Computed values

crystal & space group & case & theory & remark & result \\
\hline
pristine p(2×2)-reconstructed Si(100) with buckled dimers & - & C atom (in C4H13N2Si; bonded to 3 H and N; C-N 1.49 Å; one of 3 alike) of reacted SiH(NMe2)3 (split into C4H13N2Si (on Si) and C2H6N (on Si)), coverage 0.85 per nm² & PBEsol ΔSCF on r2SCAN+rVV10 geometries & not checked against measurements; other products may be lower & core-level C 1s binding-energy shift (relative to C bonded to 3 H and N in gaseous SiH(NMe2)3) 0.20 eV \\
HI on N-terminated ε-TaN(10-11) & - & - & rev-vdW-DF2 & this method missed its lab check on binding energies; some starts fell apart, so it may be short-lived & harmonic free energy of adsorption at 10 Pa (200 °C) -0.03 eV; harmonic free energy of adsorption at 10 Pa (300 °C) 0.19 eV; harmonic free energy of adsorption at 10 Pa (400 °C) 0.41 eV \\
wurtzite ZnO & - & N interstitial defect, charge +1, Cs symmetry & PBEsol at r2SCAN's lattice & - & bond length N-O (at the defect) 1.263 Å \\
cubic Cu & Fm-3m & Cu-site Sb impurity at the edge dislocation (b = 1/2⟨110⟩), Burgers vector 1/2⟨110⟩, line along ⟨112⟩, glide plane (111), one defect per 8.7 Å of line & r2SCAN on PBEsol geometries & this method missed its lab check & binding energy to the dislocation (positive if they attract) 0.48 eV \\
amorphous WO3 with 4.1 OH per nm² (a model of tungsten's native oxide) & - & reaction [C4H12NSi]H* + Ru(EtCp)2 → [C4H12NSi]Ru(EtCp)* + EtCpH (Ru(EtCp)2 = bis(ethylcyclopentadienyl)ruthenium) at a full inhibitor layer of bis(dimethylamino)dimethylsilane (bound by SiMe2(NMe2)2 + 2 H* → SiC4H13N* + C2H7N; 2.0 per nm²), 1.46 nm² cell, gas at 10 Pa & transition-state theory on rev-vdW-DF2//r2SCAN+rVV10 & not checked against measurements; a structure isn't fully relaxed; from a constrained structure, not a true saddle; one patch of a glass that a learned potential made; the final products' energy is unknown; with estimated vibrations & log10 of the net rate per site in s⁻¹, ignoring competing reactions (150 °C) -49.1; log10 of the net rate per site in s⁻¹, ignoring competing reactions (250 °C) -40.0; log10 of the net rate per site in s⁻¹, ignoring competing reactions (350 °C) -33.7 \\
an isolated pair of neutral Li and Au atoms & - & lowest electronic state found, head-on collision, by centre-of-mass energy & scalar-relativistic MP2 & not checked against measurements & distance of closest approach (at 1 eV) 1.508 Å; distance of closest approach (at 3 eV) 1.418 Å; distance of closest approach (at 10 eV) 1.234 Å; distance of closest approach (at 30 eV) 1.011 Å; distance of closest approach (at 100 eV) 0.756 Å; distance of closest approach (at 300 eV) 0.544 Å \\
product complex of the gas-phase silylation Cu(P(CH3)3)Cp + SiH4 → Cu(P(CH3)3)(SiH3) + CpH & - & singlet & ωB97X-D3(BJ) & - & Cu-C distance (bond that the reaction breaks) 2.08 Å; Cu-C Mayer bond order (bond that the reaction breaks) 0.98; H-Si distance (bond that the reaction breaks) 3.20 Å; H-Si Mayer bond order (bond that the reaction breaks) 0.00; Cu-Si distance (bond that the reaction forms) 2.31 Å; Cu-Si Mayer bond order (bond that the reaction forms) 0.83 \\
monoclinic InAl7N8 (indium aluminum nitride) & Cm & In-site K, an ordered alloy & HSE06 & - & zero phonon line (electron capture at charge -1) 2.21 eV; relaxation energy (electron capture at charge -1) 0.85 eV; mean phonon energy (electron capture at charge -1) 70 meV; lower bound on the Huang Rhys factor (electron capture at charge -1) 12.1; classical barrier to nonradiative capture (electron capture at charge -1) 0.55 eV; emission peak if radiative (electron capture at charge -1) 1.37 eV \\
aluminum (110) surface, bare before adsorption, with 17.8 × 10¹⁴ H atoms/cm² adsorbed & - & 0.90 nm² cell & RPBE//r2SCAN+rVV10 & a rebuilt layer, which a real surface needn't reach; r2SCAN+rVV10 missed its lab check on level shifts & work function 3.93 eV; change in work function from the unmodified surface -0.10 eV \\
reaction of adsorbed HI with adsorbed O to give adsorbed OH and adsorbed I on the Al-terminated (110) surface of Al3Ti & - & - & rev-vdW-DF2 & this method missed its lab check; the top lies below the separated reactants or products & activation barrier from the separately adsorbed reactants -0.01 eV \\
gaseous PdCp(NH2) & - & name: amido(cyclopentadienyl)palladium & r2SCAN-D4//ωB97X-D3(BJ) & not checked against measurements; lacks the spin-orbit correction & anion vertical detachment energy (the anion is rearranged) 1.90 eV \\
gaseous SnHF2 & - & name: difluorohydridotin & ωB97M-V//ωB97X-D3(BJ) & - & change in the cation's energy on relaxing from the neutral's geometry -1.10 eV; change in the anion's energy on relaxing from the neutral's geometry -0.54 eV \\
Mg-doped polar orthorhombic HfO2 (Pca2₁) with Mg on 6.25% of cation sites and charge-compensating vacancies on 3.12% of O sites & - & (001) film at 0% biaxial strain, one quasi-random Hf30Mg2O62 cell, single domain, axis 1 the long one and 3 along the polarization as counted from fluorite & PBEsol & not checked against measurements & piezoelectric constant e33 -0.80 C/m²; piezoelectric constant e31 -0.82 C/m²; piezoelectric constant e32 -1.04 C/m²; piezoelectric constant e15 -0.01 C/m²; piezoelectric constant e24 0.67 C/m² \\
gaseous MeCHO & - & name: acetaldehyde & binary-encounter-Bethe (BEB) theory on Hartree-Fock orbitals with an ωB97M-V threshold & not checked against measurements & electron energy at the peak of the ionization cross section 86 eV \\
amorphous SiO2 with 4.1 OH per 100 Å² of surface & - & reaction [C2H3O2]* + Hf(NMe2)4 → NMe2* + [C2H3O2]Hf(NMe2)3 (Hf(NMe2)4 = tetrakis(dimethylamido)hafnium) at a full inhibitor layer of acetic acid (bound by AcOH + OH* → C2H3O2* + H2O; 3.4 per nm²), 1.45 nm² cell & ωB97M-V//r2SCAN+rVV10 & not checked against measurements; one patch of a glass that a learned potential made; the slab has a lower form & reaction energy (from the separated reactants to the adsorbed products) -1.93 eV; reaction energy (from the separated reactants to the separated products) -0.78 eV \\
alpha-GaN & - & Ag interstitial defect, net spin 1 μB at charge +2 and 0 μB at charge +1 & HSE06 & - & mass-weighted displacement ΔQ between the charge states (+2/+1) 2.05 amu^½ Å; largest displacement of an atom between the charge states (+2/+1) 0.13 Å \\
non-crystalline In–Ga–Zn oxide with [In]:[Ga]:[Zn] = 2:3:1 & - & O atom (bonded to 1 In and 2 Ga at 1.81 to 2.19 Å), defect-free, quenched sample 1 & r2SCAN & such values missed their lab check; a learned potential made the glass & quadrupole coupling C_Q of ¹⁷O 5.62 MHz; field-gradient asymmetry η 0.72 \\
clean W(110) & - & reaction Hf(OtBu)4 → Hf(OtBu)3* + OtBu* (Hf(OtBu)4 = tetrakis(tert-butoxo)hafnium) at a full inhibitor layer of butanethiol (bound by BuSH → C4H9* + S* + ½ H2; 2.7 per nm²), less one molecule per cell,, 1.48 nm² cell, gas at 10 Pa & transition-state theory on optB88-vdW//r2SCAN+rVV10 & not checked against measurements; from a constrained structure, not a true saddle; the inhibitors move aside, over an unknown barrier; with estimated vibrations & log10 of the rate constant of the reaction from the adsorbed state in s⁻¹ (250 °C) -2.3 \\
Ta-doped Σ3 (112)[1-10] symmetric tilt grain boundary of fcc Rh & - & one solute atom per 0.71 nm² & r2SCAN & not checked against measurements & free-surface segregation energy from a substitutional site in bulk Rh (negative if bound) (solute at its most stable site on either fracture surface) -0.28 eV \\
an O vacancy with added Cl near the interface of amorphous Al2O3 on bixbyite In2O3(001) & - & 0.0 Å into the bixbyite In2O3 from interface 1 & r2SCAN & one site in one model; includes a wider rearrangement of the stack; not checked against measurements & passivation reaction energy (negative if exothermic) exchanging atoms with Cl2 molecules (Fermi level at mid-gap of bixbyite In2O3) -2.86 eV; passivation reaction energy (negative if exothermic) from HCl, releasing 1/2 H2 (Fermi level at mid-gap of bixbyite In2O3) -1.89 eV \\
a-InGaZnO4 (cooling rate 3 K/ps) & - & O atom (bonded to 2 In, 1 Ga and 1 Zn; 3.60 Å from the defect) at an O vacancy (charge 0; the missing O was bonded to 2 In, 1 Ga and 1 Zn; nearest metals Ga at 1.5 Å, Zn at 1.8 Å, In at 2.0 Å, In at 2.5 Å and Zn at 3.3 Å) & r2SCAN & not checked against measurements; a learned potential made the glass; with the core hole its sign may differ & initial-state O 1s binding-energy shift (relative to its element's mean in the defect-free film) 0.24 eV; initial-state O 1s binding-energy shift (relative to the same atom without the defect) 0.04 eV \\
the reaction BH3* → BH2* + H* on Ir(111) precovered with 7.8 F per nm² & - & 1.03 nm² cell & harmonic transition-state theory on RPBE//rev-vdW-DF2 & no saddle was found on the path & log10 of the forward rate constant in s⁻¹ (200 °C) 11.3; log10 of the forward rate constant in s⁻¹ (300 °C) 11.7; log10 of the forward rate constant in s⁻¹ (400 °C) 12.1; log10 of the backward rate constant in s⁻¹ (300 °C, per site at unit coverages) 13.0 \\
S_Ni at the (111) twin boundary of MnP-type NiSi & - & one solute atom per 1.14 nm² & r2SCAN & not checked against measurements & segregation energy from a substitutional site in bulk NiSi (negative if bound) (most stable site) -1.69 eV \\
SiO2 on the {0001} faces of 4H-SiC (structural model 4) & - & Si atom (bonded to 4 C at 1.85 to 1.89 Å; 1.9 Å from the defect's centre; 1.4 Å into the 4H-SiC from the interface at the C face (000-1) of 4H-SiC) at a C dangling bond (backed by three Si) (charge 0; spin moment 1 μB; 0.9 Å into the 4H-SiC from the interface at the C face (000-1) of 4H-SiC) in a stack & HSE06 ΔSCF & atoms' shifts narrowly missed their lab check; one small model of the interface; the mean of any spin-split line; the frozen core made Si's shifts 12% too large in test molecules & core-level Si 2p binding-energy shift (relative to the mean line inside the 4H-SiC without the defect) 0.17 eV \\
the Cu adatom on Al-terminated D513 Cu2Al3(0001) & - & ideal cut & RPBE + transition-state theory with an assumed prefactor & the same calculation in r2SCAN missed its lab check on pure metals' adatoms; no saddle was resolved above the path's highest minimum; the saddle point is unconfirmed; another, rearranged cut of this plane is lower; this ideal face wouldn't be stable in equilibrium & log10 of the defect's own diffusion coefficient in cm²/s at 300 °C -10.5 \\
hydrogenated amorphous silicon, with 10% H (modelled as H12Si108) & - & one H2O molecule & rev-vdW-DF2 on r2SCAN+rVV10 geometries & not checked against measurements; a learned potential made the glass; for the intact gas, which may also react with the glass; in some cells the gas is partly an ion, which semilocal DFT favours, or a lower path may be missing, or what the saddle joins is unconfirmed, or one of the path's saddles is unconfirmed, so the barrier may be too low & barrier to permeation (highest point of the easiest path through the glass, relative to the free gas, median over 5 cells) 2.50 eV; barrier to diffusion (highest point of the easiest path through the glass, relative to the lowest site, median over 5 cells) 3.07 eV \\
monoclinic ZrO2 & - & Zr-site Cd & HSE06 & the host's gap may be too narrow & transition level above valence band (0/-2) 1.29 eV; transition level below conduction band (0/-2) 3.98 eV \\
dissociation of adsorbed Al(C2H5)3 into adsorbed Al(C2H5)2 and C2H5 on Al-terminated θ-CuAl2(001) with 1.1 preadsorbed acetylacetonate ligands per nm² & - & 1.83 nm² cell, acac: acetylacetonate & rev-vdW-DF2 & - & Al-C distance in the transition state (breaking bond) 2.87 Å; magnitude of the transition state's imaginary frequency (rigid slab) 51 cm-1; net Bader charge on the adsorbate in the transition state -0.68 e; zero-point correction to the forward barrier -0.01 eV \\
amorphous form of Ga2O3 & - & O atom (neighbours Ga at 1.80 Å (which has 4 O), Ga at 1.82 Å (4 O), Ga at 2.34 Å (4 O); 3.01 Å from the defect) at an O vacancy (charge 0; the missing O was bonded to 3 Ga; nearest metals Ga at 1.1 Å, Ga at 1.7 Å, Ga at 2.6 Å, Ga at 3.1 Å and Ga at 3.5 Å), 1 eV broadening, energy scale calibrated to ZnO's measured peak & LAK with a full core hole on r2SCAN geometries & such values missed their lab check; a learned potential made the glass & onset of the O K-edge absorption (where the cross-section reaches 0.25 Mb) 531.89 eV; centroid of the O K-edge absorption (over 528 to 548 eV) 538.50 eV; peak energy of the O K-edge absorption (1st of 3 peaks) 535.0 eV; peak energy of the O K-edge absorption (2nd of 3 peaks) 539.3 eV; peak energy of the O K-edge absorption (3rd of 3 peaks) 545.1 eV \\
monoclinic HfO2 & P2_1/c & Hf-site Mg complexed with Hf-site Si, charge -2, C1 symmetry, local vibrational mode: the highest of 2, mainly a stretch of O-Si & HSE06 at r2SCAN's lattice & its lab check passed, but had no case like this & harmonic wavenumber 923 cm-1 \\
CH3F(ads) on clean Mo(110) & - & coverage 0.89 per nm², intact & vdW-DF2 & the same calculation in r2SCAN+rVV10 missed its lab check & adsorption energy (negative if bound) -0.31 eV \\
2H-AlN & - & N-site C, charge 0, spin 1/2, about Cs symmetry, nucleus: C with 4 Al at 1.93 to 2.03 Å, part of the defect and with the most spin & HSE06 & - & principal ¹³C hyperfine value (smallest in size) -35.8 MHz; principal ¹³C hyperfine value (middle in size) -36.5 MHz; principal ¹³C hyperfine value (largest in size) 130 MHz; core-polarization part of the isotropic ¹³C hyperfine coupling -61.8 MHz \\